DFT results

Cu2 Ga1 O4 Sc1 [No. 164] (under biaxial strain of +3% in the (0001) plane) was studied in PBEsol+U, where its hole mass (harmonic mean over directions) equals 3.342 m_e.